Simulation summary

Formula, System, Functional, Remark, Result
Al-terminated θ-CuAl2(110) under a thin melt-quenched SiO2 layer, "layer of 39 atoms per nm², mean of 2 samples, cut with its top layer 1.35 Å above the next (Al) layer, termination variant 1, 163 Å² surface cell", LAK + Boltzmann transport, the same calculation in r2SCAN missed its lab check on pure metals; a learned potential made the layer, "diffuse scattering fraction 1 - p (0 for specular scattering) 0.781; one surface's contribution to (ρ − ρ0)d in a thick film, averaged over all current directions 10.50 μΩ cm nm; thickness-normalized surface resistivity contribution, Δρ·t per surface, thick film, [001] current direction 9.79 μΩ cm nm; thickness-normalized surface resistivity contribution, Δρ·t per surface, thick film, [1-10] current direction 11.21 μΩ cm nm"
"Al-terminated C15 Al2Y(100) with a flat, clean surface", "single primitive cell in the surface plane, no lateral supercell", r2SCAN + Boltzmann transport, this method missed its lab check on pure metals, "diffuse scattering fraction 1 - p (0 for specular scattering) 0.397; one surface's contribution to (ρ − ρ0)d in a thick film, averaged over all current directions 12.34 μΩ cm nm; single-surface contribution to Δρ·d in a thick film with current along the better-conducting of two orthogonal in-plane axes 11.11 μΩ cm nm; per-surface coefficient of the 1/d term in the resistivity of a thick film of thickness d, along the more resistive of two perpendicular in-plane axes 13.57 μΩ cm nm; degree of diffuse electron scattering 1 - p without relaxation (0 when purely specular) 0.403; slope of film resistivity versus inverse thickness per surface, thick-film limit, if surface scattering were fully diffuse 31.09 μΩ cm nm"
"D022 Al3Hf(112) with a flat, clean surface", "single primitive cell in the surface plane, no lateral supercell", LAK + Boltzmann transport, the same calculation in r2SCAN missed its lab check on pure metals, "diffuse scattering fraction 1 - p (0 for specular scattering) 0.712; one surface's contribution to (ρ − ρ0)d in a thick film, averaged over all current directions 18.83 μΩ cm nm; thickness-normalized surface resistivity contribution, Δρ·t per surface, thick film, [11-1] current direction 19.90 μΩ cm nm; thickness-normalized surface resistivity contribution, Δρ·t per surface, thick film, [1-10] current direction 17.74 μΩ cm nm; degree of diffuse electron scattering 1 - p without relaxation (0 when purely specular) 0.710; slope of film resistivity versus inverse thickness per surface, thick-film limit, if surface scattering were fully diffuse 26.44 μΩ cm nm"
fcc Cu(100) with 0.5 ML of Cu adatoms on random lattice sites, "average of 2 samples, 102 Å² surface supercell", LAK + Boltzmann transport, the same calculation in r2SCAN missed its lab check, "diffuse scattering fraction 1 - p (0 for specular scattering) 0.514; surface-scattering contribution to the resistivity–thickness product per surface, thick-film limit 5.86 μΩ cm nm"
Si-terminated fluorite NiSi2(111) under a monolayer of hexagonal BN, "terminated with the top layer 0.78 Å above the next ((Ni)) layer, surface cell area 151 Å²", LAK + Boltzmann transport, the same calculation in r2SCAN missed its lab check on pure metals, "diffuse scattering fraction 1 - p (0 for specular scattering) 0.510; surface-scattering contribution to the resistivity–thickness product per surface, thick-film limit 15.99 μΩ cm nm"
"Si adatom on bcc W(110), one per surface cell", 114 Å² surface supercell, PBEsol + Boltzmann transport, the same calculation in r2SCAN missed its lab check, "diffuse scattering fraction 1 - p (0 for specular scattering) 0.305; one surface's contribution to (ρ − ρ0)d in a thick film, averaged over all current directions 4.09 μΩ cm nm; thickness-normalized surface resistivity contribution, Δρ·t per surface, thick film, [001] current direction 5.06 μΩ cm nm; thickness-normalized surface resistivity contribution, Δρ·t per surface, thick film, [1-10] current direction 3.12 μΩ cm nm; σ_diff per defect 27.8 Å²; ρt (defective) − ρt (clean), scaled to an areal defect density of 1 nm⁻² 3.74 μΩ cm nm"
"fluorite CoSi2(110) with a flat, clean surface", 120 Å² surface cell, LAK + Boltzmann transport, the same calculation in r2SCAN missed its lab check on pure metals; the bare face reconstructs in this cell, "diffuse scattering fraction 1 - p (0 for specular scattering) 0.296; one surface's contribution to (ρ − ρ0)d in a thick film, averaged over all current directions 5.20 μΩ cm nm; thickness-normalized surface resistivity contribution, Δρ·t per surface, thick film, [1-10] current direction 1.79 μΩ cm nm; thickness-normalized surface resistivity contribution, Δρ·t per surface, thick film, [001] current direction 8.70 μΩ cm nm; degree of diffuse electron scattering 1 - p without relaxation (0 when purely specular) 0.227; slope of film resistivity versus inverse thickness per surface, thick-film limit, if surface scattering were fully diffuse 17.57 μΩ cm nm"
CsCl-structure RuAl(100) (Al-terminated) with one F_ads per cell, 142 Å² surface supercell, LAK + Boltzmann transport, the same calculation in r2SCAN missed its lab check on pure metals; a wider cell would probably scatter more, "diffuse scattering fraction 1 - p (0 for specular scattering) 0.022; surface-scattering contribution to the resistivity–thickness product per surface, thick-film limit 0.18 μΩ cm nm; σ_diff per defect 1.2 Å²; ρt (defective) − ρt (clean), scaled to an areal defect density of 1 nm⁻² 0.10 μΩ cm nm"
"CsCl-type RuSi(110) with a flat, clean surface", 96 Å² surface cell, LAK + Boltzmann transport, the same calculation in r2SCAN missed its lab check on pure metals, "diffuse scattering fraction 1 - p (0 for specular scattering) 0.292; one surface's contribution to (ρ − ρ0)d in a thick film, averaged over all current directions 9.42 μΩ cm nm; thickness-normalized surface resistivity contribution, Δρ·t per surface, thick film, [001] current direction 4.86 μΩ cm nm; thickness-normalized surface resistivity contribution, Δρ·t per surface, thick film, [1-10] current direction 14.09 μΩ cm nm; degree of diffuse electron scattering 1 - p without relaxation (0 when purely specular) 0.358; slope of film resistivity versus inverse thickness per surface, thick-film limit, if surface scattering were fully diffuse 32.32 μΩ cm nm"
D513 Cu2Al3(11-20) with one adsorbed N atom per cell, 142 Å² surface supercell, r2SCAN + Boltzmann transport, this method missed its lab check on pure metals; a wider cell would probably scatter more, "diffuse scattering fraction 1 - p (0 for specular scattering) 0.607; one surface's contribution to (ρ − ρ0)d in a thick film, averaged over all current directions 17.26 μΩ cm nm; thickness-normalized surface resistivity contribution, Δρ·t per surface, thick film, [0001] current direction 21.37 μΩ cm nm; thickness-normalized surface resistivity contribution, Δρ·t per surface, thick film, [1-100] current direction 13.12 μΩ cm nm; σ_diff per defect 42.8 Å²; ρt (defective) − ρt (clean), scaled to an areal defect density of 1 nm⁻² 12.16 μΩ cm nm"
bcc Mo(110) roughened by a two-layer-high mound of about one monolayer of its own atoms, 112 Å² surface supercell, LAK + Boltzmann transport, the same calculation in r2SCAN missed its lab check, "diffuse scattering fraction 1 - p (0 for specular scattering) 0.777; one surface's contribution to (ρ − ρ0)d in a thick film, averaged over all current directions 8.46 μΩ cm nm; thickness-normalized surface resistivity contribution, Δρ·t per surface, thick film, [001] current direction 9.91 μΩ cm nm; thickness-normalized surface resistivity contribution, Δρ·t per surface, thick film, [1-10] current direction 7.01 μΩ cm nm"
"Pnma Rh2Si(010) with 12.4 O atoms per nm², deposited at random and annealed", "mean of 2 samples, 80 Å² surface cell", PBEsol + Boltzmann transport, the same calculation in r2SCAN missed its lab check on pure metals; a wider cell would probably scatter more; some of the deposited atoms didn't stay, "diffuse scattering fraction 1 - p (0 for specular scattering) 0.696; one surface's contribution to (ρ − ρ0)d in a thick film, averaged over all current directions 15.82 μΩ cm nm; thickness-normalized surface resistivity contribution, Δρ·t per surface, thick film, [100] current direction 20.96 μΩ cm nm; thickness-normalized surface resistivity contribution, Δρ·t per surface, thick film, [001] current direction 10.69 μΩ cm nm"
bcc Mo(211) under a thin melt-quenched Ta layer, "layer with 25 atoms nm⁻², mean of 2 structures, cell cross-section 146 Å²", LAK + Boltzmann transport, "the same calculation in r2SCAN missed its lab check; a learned potential made the layer; so thin a layer can crystallize, which makes the result depend on the cell", "diffuse scattering fraction 1 - p (0 for specular scattering) 0.684; one surface's contribution to (ρ − ρ0)d in a thick film, averaged over all current directions 8.11 μΩ cm nm; thickness-normalized surface resistivity contribution, Δρ·t per surface, thick film, [1-1-1] current direction 6.59 μΩ cm nm; thickness-normalized surface resistivity contribution, Δρ·t per surface, thick film, [01-1] current direction 9.63 μΩ cm nm"
rough (110) surface of Os2Al3-type Ru2Al3 with 0.5 ML of self-adatoms on random lattice sites, "average of 2 samples, 155 Å² surface supercell", PBEsol + Boltzmann transport, the same calculation in r2SCAN missed its lab check on pure metals, "diffuse scattering fraction 1 - p (0 for specular scattering) 0.817; one surface's contribution to (ρ − ρ0)d in a thick film, averaged over all current directions 40.47 μΩ cm nm; thickness-normalized surface resistivity contribution, Δρ·t per surface, thick film, [1-10] current direction 26.73 μΩ cm nm; thickness-normalized surface resistivity contribution, Δρ·t per surface, thick film, [001] current direction 54.21 μΩ cm nm"
(10-11) surface of hexagonal close-packed ruthenium with one adsorbed chlorine atom per surface cell, "termination with d₁₂ = 0.34 Å as cut, surface area per cell 105 Å²", LAK + Boltzmann transport, the same calculation in r2SCAN missed its lab check, "diffuse scattering fraction 1 - p (0 for specular scattering) 0.635; one surface's contribution to (ρ − ρ0)d in a thick film, averaged over all current directions 5.71 μΩ cm nm; thickness-normalized surface resistivity contribution, Δρ·t per surface, thick film, [1-210] current direction 5.31 μΩ cm nm; thickness-normalized surface resistivity contribution, Δρ·t per surface, thick film, [10-1-2] current direction 6.10 μΩ cm nm; σ_diff per defect 11.5 Å²; ρt (defective) − ρt (clean), scaled to an areal defect density of 1 nm⁻² 1.04 μΩ cm nm"
Si-terminated MnP-type NiSi(001) with one adsorbed O atom per cell, "cut with its top layer 0.59 Å above the next (Ni) layer, 103 Å² surface cell", LAK + Boltzmann transport, the same calculation in r2SCAN missed its lab check on pure metals; the bare face reconstructs in this cell; includes a change of the whole surface's reconstruction, "diffuse scattering fraction 1 - p (0 for specular scattering) 0.709; one surface's contribution to (ρ − ρ0)d in a thick film, averaged over all current directions 12.72 μΩ cm nm; thickness-normalized surface resistivity contribution, Δρ·t per surface, thick film, [010] current direction 17.79 μΩ cm nm; thickness-normalized surface resistivity contribution, Δρ·t per surface, thick film, [100] current direction 7.69 μΩ cm nm; σ_diff per defect 29.8 Å²; ρt (defective) − ρt (clean), scaled to an areal defect density of 1 nm⁻² 5.34 μΩ cm nm"
"C adatom on CsCl-type IrAl(110), one per surface cell", 101 Å² surface supercell, LAK + Boltzmann transport, the same calculation in r2SCAN missed its lab check on pure metals; a wider cell would probably scatter more, "diffuse scattering fraction 1 - p (0 for specular scattering) 0.328; one surface's contribution to (ρ − ρ0)d in a thick film, averaged over all current directions 16.03 μΩ cm nm; thickness-normalized surface resistivity contribution, Δρ·t per surface, thick film, [001] current direction 6.85 μΩ cm nm; thickness-normalized surface resistivity contribution, Δρ·t per surface, thick film, [1-10] current direction 25.48 μΩ cm nm; σ_diff per defect 4.4 Å²; ρt (defective) − ρt (clean), scaled to an areal defect density of 1 nm⁻² 2.16 μΩ cm nm"
fcc Rh(111) with one surface Rh vacancy per cell, 100 Å² surface supercell, r2SCAN + Boltzmann transport, this method missed its lab check, "diffuse scattering fraction 1 - p (0 for specular scattering) 0.792; surface-scattering contribution to the resistivity–thickness product per surface, thick-film limit 4.11 μΩ cm nm; σ_diff per defect 15.8 Å²; ρt (defective) − ρt (clean), scaled to an areal defect density of 1 nm⁻² 0.82 μΩ cm nm"
P-3m1 Pt2Al3(01-12) with one adsorbed Cl atom per cell, 151 Å² surface supercell, LAK + Boltzmann transport, the same calculation in r2SCAN missed its lab check on pure metals, "diffuse scattering fraction 1 - p (0 for specular scattering) 0.559; one surface's contribution to (ρ − ρ0)d in a thick film, averaged over all current directions 16.30 μΩ cm nm; thickness-normalized surface resistivity contribution, Δρ·t per surface, thick film, [2-1-10] current direction 4.13 μΩ cm nm; thickness-normalized surface resistivity contribution, Δρ·t per surface, thick film, [01-1-1] current direction 28.57 μΩ cm nm; σ_diff per defect 5.3 Å²; ρt (defective) − ρt (clean), scaled to an areal defect density of 1 nm⁻² 1.54 μΩ cm nm"
D022 Al3Ti(112) roughened by 0.5 monolayer of its own atoms on random lattice sites, "average of 2 samples, 110 Å² surface supercell", PBEsol + Boltzmann transport, the same calculation in r2SCAN missed its lab check on pure metals, "diffuse scattering fraction 1 - p (0 for specular scattering) 0.895; one surface's contribution to (ρ − ρ0)d in a thick film, averaged over all current directions 22.57 μΩ cm nm; thickness-normalized surface resistivity contribution, Δρ·t per surface, thick film, [11-1] current direction 26.18 μΩ cm nm; thickness-normalized surface resistivity contribution, Δρ·t per surface, thick film, [1-10] current direction 18.98 μΩ cm nm"
"Al/Nb-terminated D022 Al3Nb(001) with a flat, clean surface", "single primitive cell in the surface plane, no lateral supercell", LAK + Boltzmann transport, the same calculation in r2SCAN missed its lab check on pure metals, "diffuse scattering fraction 1 - p (0 for specular scattering) 0.013; surface-scattering contribution to the resistivity–thickness product per surface, thick-film limit 1.87 μΩ cm nm; degree of diffuse electron scattering 1 - p without relaxation (0 when purely specular) 0.025; slope of film resistivity versus inverse thickness per surface, thick-film limit, if surface scattering were fully diffuse 147.48 μΩ cm nm"
thin melt-quenched TaN liner on CsCl-type IrAl(110), "layer with 43 atoms nm⁻², mean of 2 structures, cell cross-section 101 Å²", LAK + Boltzmann transport, the same calculation in r2SCAN missed its lab check on pure metals; a learned potential made the layer; a wider cell would probably scatter more, "diffuse scattering fraction 1 - p (0 for specular scattering) 0.370; one surface's contribution to (ρ − ρ0)d in a thick film, averaged over all current directions 18.05 μΩ cm nm; thickness-normalized surface resistivity contribution, Δρ·t per surface, thick film, [001] current direction 7.90 μΩ cm nm; thickness-normalized surface resistivity contribution, Δρ·t per surface, thick film, [1-10] current direction 28.50 μΩ cm nm"
fcc Al(111) with a single Ti adatom per supercell, 111 Å² surface supercell, LAK + Boltzmann transport, the same calculation in r2SCAN missed its lab check, "diffuse scattering fraction 1 - p (0 for specular scattering) 0.716; surface-scattering contribution to the resistivity–thickness product per surface, thick-film limit 6.92 μΩ cm nm; σ_diff per defect 26.3 Å²; ρt (defective) − ρt (clean), scaled to an areal defect density of 1 nm⁻² 2.54 μΩ cm nm"
CsCl-type NiAl(110) roughened by a compact island of about half a monolayer of its own atoms, 93 Å² surface supercell, PBEsol + Boltzmann transport, the same calculation in r2SCAN missed its lab check on pure metals, "diffuse scattering fraction 1 - p (0 for specular scattering) 0.754; one surface's contribution to (ρ − ρ0)d in a thick film, averaged over all current directions 10.37 μΩ cm nm; thickness-normalized surface resistivity contribution, Δρ·t per surface, thick film, [001] current direction 8.30 μΩ cm nm; thickness-normalized surface resistivity contribution, Δρ·t per surface, thick film, [1-10] current direction 12.45 μΩ cm nm"